{"compound": "Ti3Tc2Ru intermetallic", "space_group": "Cmmm", "method": "r2SCAN", "bulk modulus K [GPa]": 220}
{"compound": "MgRhSn2", "space_group": "Pnma", "method": "r2SCAN", "bulk modulus K [GPa]": 91}